Computed values

Within DFT-PBE, ScAlO3 [C2/m] (remark: doubtful) is found to have a hole effective mass (harmonic mean over directions) of 2.304 m₀. Within DFT-PBE, tetragonal PbHg3SeTe3 [No. 123] (3 GPa) (remark: doubtful) is found to have a N(E) within ~0.2 eV of EF of 0.395 states/eV per atom. orthorhombic TiGeO4 [No. 65] (using the SnGeO4 cell parameters) was studied in rigid-ion Morse (force field), where its G_VRH equals 110.7 GPa, its polycrystalline Young's modulus (Hill) equals 275.1 GPa, its Voigt-Reuss-Hill Poisson ratio ν_VRH equals 0.243, its polycrystalline longitudinal sound velocity equals 8.241 km s⁻¹, its S-wave velocity of the polycrystalline material equals 4.801 km s⁻¹ and its θD from the mean sound velocity equals 721.0 K. Within PET-OMat-S (machine-learned potential), tetragonal WMo4 [No. 87] is found to have a cell volume per atom of 15.9 Å³/atom. cubic MnFe3 [No. 221] was studied in PET-OMat-S (machine-learned potential), where its cell volume per atom equals 11.1 Å³/atom. CsAu3O2 [P-3m1] (-0.75% biaxial strain in the (10-10) plane) was studied in DFT-PBE, where its cell parameter a equals 6.196 Å, its c lattice constant equals 5.213 Å, its crystal density equals 7.293 g/cc, its avg. NN distance rNN equals 2.348 Å, its minimum first-shell distance around O equals 2.041 Å and its distance from O to its farthest first-shell neighbor equals 2.043 Å. monoclinic AuGaI4 [No. 12] (3 GPa) was studied in PBE+D3(BJ), where its lattice parameter b equals 3.978 Å, its crystal density equals 7.163 g/cc and its average Ga-site bond length (6 nearest neighbors) equals 2.804 Å. trigonal Pt2SSe3 [No. 156] (uniaxial [11-20] strain of -1.2%) was studied in DFT (r2SCAN) (remark: doubtful), where its N(E) within ~0.2 eV of EF equals 0.149 states/eV per atom. Within DFT-PBE, orthorhombic KAuZrS3 [No. 63] is found to have an E_form of -1.11 eV/atom. Within DFT-PBEsol, an atomically thin sheet of HfWSe4 is found to have an E_vac − EF of 4.85 eV. orthorhombic PbZnSSe [No. 25] was studied in PET-MAD-S 1.6 (machine-learned potential), where its E_form equals -0.59 eV/atom. Within DFT-PBE, trigonal CdZnS2 [No. 156] (remark: without LO-TO splitting) is found to have a highest optical phonon frequency at Γ of 309 cm-1. Within rev-vdW-DF2, GeSb2S4 [R3m] (-0.75% biaxial strain in the (0001) plane) is found to have a strain-induced change in total energy of 0.935 meV/atom and a mean in-plane normal stress in the tension-positive convention of -0.783 GPa. Li6NBr3 [I4/m] was studied in RPBE, where its calculated Eg (direct) equals 2.481 eV. Within GW (G0W0 from PBE), wurtzite BAs [P63mc] is found to have a calculated E_gap of 1.71 eV. When BAs (zincblende, F-43m) is measured, the band gap is 1.82 eV. Within DFT-PBE, trigonal LaBiSc2O6 [No. 156] (2.5 GPa) is found to have a cell volume per atom of 13.7 Å³/atom. Within PBE+D3(BJ), ZrMoS4 [P-6m2] is found to have an E_form of -1.17 eV/atom. triclinic Sn6Pb5Si [No. 1] was studied in r2SCAN+SOC, where its cell volume per atom equals 36.5 Å³/atom. Within SCAN, Sn2Mo3Ge5 [I-4m2] is found to have a cell volume per atom of 23.5 Å³/atom. Within DFT-PBEsol, monoclinic Au2PdInSn4 [No. 10] (biaxially strained by -0.75% in the (001) plane) is found to have a cell volume per atom of 23.1 Å³/atom. monoclinic Cd3HgZnS5 [No. 8] was studied in DFT-PBEsol, where its calculated Eg (direct) equals 0.715 eV. An atomically thin sheet of WSSe was studied in hybrid DFT (HSE06) (remark: doubtful), where its ionization potential (IP) equals 5.49 eV. An atomically thin sheet of Hf3ZrSe8 (+1.5% uniaxial strain along the shortest lattice vector) was studied in DFT-PBE, where its calculated E_gap equals 0.58 eV. rhombohedral Sb2STe2 [No. 160] was studied in DFT (LDA) (remark: doubtful), where its electron band mass equals 0.13 m₀.